Calculated properties

Calculations on ZnCd₂O₃ (Imm2) with a fit to the RPA's screening (on r2SCAN's bands) yield a range-separation parameter μ of 1.28 Å⁻¹. Calculations on PbSi₃O₈ (P3₂21) with a fit to the RPA's screening (on r2SCAN's bands) yield a range-separation parameter μ of 1.30 Å⁻¹. With a fit to the RPA's screening (on r2SCAN's bands), we obtain for Ca₂BaO₃ (P-3m1) a range-separation parameter μ of 1.40 Å⁻¹. With a fit to the RPA's screening (on r2SCAN's bands), we obtain for ZrCs₂Se₃ (Cmcm) a range-separation parameter μ of 1.13 Å⁻¹. Calculations on LiSrBi (Pnma) with a fit to the RPA's screening (on r2SCAN's bands) yield a range-separation parameter μ of 1.11 Å⁻¹. Calculations on Al₃InSb₄ (P-43m) with a fit to the RPA's screening (on r2SCAN's bands) yield a range-separation parameter μ of 1.12 Å⁻¹. With a fit to the RPA's screening (on r2SCAN's bands), we obtain for ilmenite lithium niobate a range-separation parameter μ of 1.40 Å⁻¹. Calculations on V3O7(OH) (P21/m) with a fit to the RPA's screening (on r2SCAN's bands) yield a range-separation parameter μ of 1.37 Å⁻¹. Calculations on GaGeI (Cmcm) with a fit to the RPA's screening (on r2SCAN's bands) yield a range-separation parameter μ of 1.13 Å⁻¹. With a fit to the RPA's screening (on r2SCAN's bands), we obtain for scandium(III) sulfide (R-3) a range-separation parameter μ of 1.29 Å⁻¹. With a fit to the RPA's screening (on r2SCAN's bands), we obtain for CdMgSeS (P3m1) a range-separation parameter μ of 1.19 Å⁻¹. Calculations on GeSiSe3 (C2/m) with a fit to the RPA's screening (on r2SCAN's bands) yield a range-separation parameter μ of 1.20 Å⁻¹.